First-principles data

HSE06 (partly with r2SCAN force constants) + T-matrix and Boltzmann transport gives C replacing O (C_{O}) in α-Ga2O3 (R-3c) (1 × 10²⁰ cm⁻³ defects in the -1 charge state, 1 unpaired electron each, excluding scattering by free carriers) (remark: the same calculation in r2SCAN missed its lab check on dopants that give free carriers; the defect's scattering is probably a little low; leaves out scattering by the defect's spin or reorientation; the change in the bonds probably reaches beyond the atoms calculated) a κ_lat perpendicular to c at room temperature of 13.5 W/(m·K) and a κ_L ∥ c at room temperature of 14.8 W/(m·K).
r2SCAN ΔSCF on r2SCAN+rVV10 geometries predicts that a C atom (in C6H18HfN3; bonded to 3 H and N; one of 6 alike) of the adsorbed product of the step O-H* + Hf(NMe2)4 → O-Hf(NMe2)3* + HNMe2 on surface-hydroxylated m-ZrO2(001) (7.5 OH_br/nm²) (θ = 0.93 nm⁻²) (remark: its lab check passed, but had no case like this; the product may have lower forms) has a C 1s core ionization energy (relative to the vacuum level of the surface with no adsorbate, calibrated using one experimental peak) of 290.32 eV.
rev-vdW-DF2 gives the transition state for B diffusion into Rh(110) (B coverage 1.6 atoms/nm², between the most stable surface site and the most stable subsurface site up to 2.15 Å deep) a B height above the topmost atoms of the clean surface of -0.02 Å, a B–Rh NN distance of 1.90 Å and a Bader charge on B of 0.54 e.
r2SCAN+rVV10 predicts that CuAlP2S6 (monolayer, CuInP2S6-type) (up-polarized, optimized from a polar initial structure) (remark: not checked against measurements; another form is lower than the polar one) has a calculated VBM–CBM gap of 2.65 eV.
HSE06 ΔSCF gives an Al atom (bonded to 4 O at 1.72 to 1.95 Å; 3.6 Å from the defect's centre; 3.0 Å into the amorphous Al2O3 from the interface) at a Si dangling bond (backed by two Si and one O) (charge +1; 0.1 Å into the Si from the interface) in a stack of Al2O3/Si(001) (remark: atoms' shifts narrowly missed their lab check; one small model of the interface; the frozen core made Al's shifts 12% off in test molecules) an Al 2p CLS vs. the same atom with the defect absent of 1.65 eV.
HISS predicts that a near-interface V_O–F defect in the m-HfO2(001)/a-SiO2 stack (distance to interface 1 = 1.5 Å, in m-HfO2) (remark: one site in one model; shallow levels aren't counted) has a stable charge state with the Fermi level at the VBM of monoclinic HfO2 of 1 e and an equilibrium charge state q for E_F at the monoclinic HfO2 CBM of -1 e.
ωB97M-V/SMD//B3LYP-D4 predicts that the aqueous cleavage of the Si-As bond of SiH2(OH)-AsH2 (a cluster model of arsenic-doped silicon) by HF with H3O⁺ (extra explicit H2O: 3, etchant: 1 mol/L, preassociated, mechanism: associative) (remark: this method missed its lab check) has a Gibbs free energy barrier at 25 °C (largest rise from the reactants or any preceding minimum) of 53.1 kJ mol⁻¹ and a log10 k (Eyring, per bond, k in s⁻¹, 25 °C, 1 M preassociated etchant) of 3.5.
binary-encounter-Bethe (BEB) theory on Hartree-Fock orbitals with an ωB97M-V threshold predicts that gaseous FeBr2(CO)4 (name: dibromotetracarbonyliron) (remark: not checked against measurements) has a total ionisation cross section σ_ion for 10 eV electrons of 0.0858 Å², a total ionisation cross section σ_ion for 12 eV electrons of 1.09 Å², a total ionisation cross section σ_ion for 15 eV electrons of 3.57 Å², a total ionisation cross section σ_ion for 20 eV electrons of 7.06 Å² and a total ionisation cross section σ_ion for 30 eV electrons of 13.2 Å².
rev-vdW-DF2 predicts that the decomposition of adsorbed SiH2I2 to adsorbed SiH2I and adsorbed I on silicon-terminated C54 TiSi2(111) with 15.4 preadsorbed fluorine atoms per square nanometer (1.36 nm² surface supercell) (remark: this method missed its lab check on clean surfaces' barriers; the layer has a lower arrangement that the search missed; the surface itself rearranges; counts from the reactant's rearranged layer; the top may be too high, as its layer is in a higher form than the reactant's; may include a further rebuilding of the surface; it binds differently on the clean surface) has a TS energy shift, covered minus clean surface, gas-referenced of 2.13 eV.
r²SCAN gives Mg interstitial migration in trigonal V2N (P-31m) a Q_Bader(Mg), lowest-energy state of 1.64 e, a Mg magnetic moment in the lowest-energy configuration of 0 μ_B, a ΔV_rel (ground state) of 16.3 Å^3 and a d_min(Mg-N) in the lowest-energy configuration of 2.06 Å.
r²SCAN predicts that an O atom (bonded to 3 Ga; 3.04 Å from the defect) at an O vacancy (charge +2; the missing O was bonded to 3 Ga; nearest metals Ga at 1.9 Å, Ga at 2.1 Å, Ga at 2.4 Å, Ga at 3.3 Å and Ga at 3.3 Å) in amorphous phase of In-Ga-Zn-O with 1:3:2 cation stoichiometry (remark: such values missed their lab check; a learned potential made the glass; includes a lasting rearrangement of the glass) has a ¹⁷O quadrupole coupling constant (C_Q) of 4.76 MHz and an electric field gradient asymmetry parameter of 0.57.
LAK on r2SCAN geometries predicts that an O atom (bonded to 1 Ga and 2 Zn; 3.58 Å from the defect) at an O vacancy holding two H (charge +2; as one H on metal and a hydroxyl; the missing O was bonded to 4 Zn; nearest metals Zn at 1.8 Å, Zn at 1.9 Å, Zn at 2.1 Å, Zn at 2.4 Å and Zn at 3.4 Å) in amorphous GaZnO_x (Ga/Zn = 1/2) (remark: such values missed their lab check; a learned potential made the glass) has a ¹⁷O quadrupole coupling constant (C_Q) of 3.67 MHz.